DFT results

- Hf2PSe2 (No. 166): r²SCAN bulk modulus 38 GPa
- AlZnON (No. 26): r²SCAN formation energy -1.70 eV per atom
- In8Ba8O19 (No. 8): r²SCAN formation energy -2.28 eV per atom
- SnHgAg2TeSe3 (No. 1): r²SCAN bulk modulus 43 GPa
- Ti3PbO7 (No. 11): G₀W₀@r²SCAN calculated band gap by G0W0 3.70 eV
- Ba5V5O14 (P-3m1), (11-20) surface: r²SCAN (remark: on (11−20), next to V) barrier to splitting adsorbed H2 in r2SCAN 0.39 eV, barrier to splitting gaseous H2 in r2SCAN 0.135 eV, transition-state energy for splitting H2 in r2SCAN 0.14 eV
- LaMn6Ge6 (Cmmm): r²SCAN magnetic moment 0.00 μB per atom
- CdMg4Se5 (No. 156), (11-20) face: r²SCAN+rVV10 ionization energy 6.21 eV